formula & symmetry & functional & result \\
\hline
NaMn2Cr3S8 & R3m & DFT (r2SCAN) & modulus of the chromium nuclear quadrupole coupling e²Qq/h 5.36 MHz; highest NQR transition frequency for Cr 2.75 MHz \\
BaAc3Fe4O12 & Amm2 & r2SCAN+U & Fermi-level DOS including spin-orbit effects 0.10 per eV per atom \\
Sr2RhZrO6 & C2/m & DFT (r2SCAN) & net magnetic moment μ 0.10 Bohr magnetons per atom \\
Ti$_8$C$_3$N & P6$_3$mc & DFT (r2SCAN) & per-atom electron population of the occupied Ti(3d) states 2.8; E$_F$-referenced center of mass of the occupied Ti 3d partial DOS -2.06 eV; per-atom electron population of the occupied C(2p) states 3.4; E$_F$-referenced center of mass of the occupied C 2p partial DOS -3.62 eV; per-atom electron population of the occupied N(2p) states 4.2; E$_F$-referenced center of mass of the occupied N 2p partial DOS -5.24 eV \\
Rb$_2$NpTa$_3$O$_{12}$ & R$\bar{3}$m & DFT (r2SCAN) & calculated band-gap energy 0.94 eV \\
NaOH·4H2O & P212121 & r2SCAN+rVV10 & electron effective mass along b 0.50 m_0; effective electron mass in the a direction 0.53 m_0; electron effective mass m$_e$* along the c direction 0.58 m_0 \\
Mg3RhAg2 & P-3m1 & DFT (r2SCAN) & interband contribution to ε$_2$ at 3 eV 8.1; interband contribution to ε$_2$ at 5 eV 3.3 \\
BaCaSe$_2$ & P4/nmm & r2SCAN+rVV10 & average electron effective mass 0.45 m_0 \\